1. Zn2TeSe [P-4m2], Ni dopant on a Zn site: r2SCAN+rVV10 with HSE06 band edges zero phonon line (hole capture at charge -1) 1.44 eV, relaxation energy (hole capture at charge -1) 0.16 eV, mean phonon energy (hole capture at charge -1) 18 meV, lower bound on the Huang Rhys factor (hole capture at charge -1) 8.8, classical barrier to nonradiative capture (hole capture at charge -1) 2.49 eV, emission peak if radiative (hole capture at charge -1) 1.27 eV